First-principles data

ruthenium [Fm-3m], under uniaxial tension along [210], all other stress components relaxed; r2SCAN meta-GGA; Young's modulus (at small strain): 431 GPa
MoSi2 [P6222], C40 structure, in tension along [2-1-10], other stresses relaxed; r2SCAN meta-GGA (remark: treated as a metal, though r2SCAN gives it a small gap); Young's modulus (at small strain): 402 GPa